Simulation summary

When HfCl4 adsorbed on a full inhibitor layer of (dimethylamino)trimethylsilane (bound by SiMe3(NMe2) + H* → SiC3H9* + C2H7N; 0.7 per nm²) on methylated amorphous SiO2 (a model of SiOCH), with 2.8 Si-CH3 and 1.4 OH per nm² (1.45 nm² cell, gas at 10 Pa) is calculated with transition-state theory on rev-vdW-DF2//r2SCAN+rVV10 (remark: not checked against measurements; one patch of a glass that a learned potential made; the slab may have a lower form; with estimated vibrations), the base-10 logarithm of the equilibrium fractional coverage of the intact adsorbate at 250 °C, without reactions is -9.5.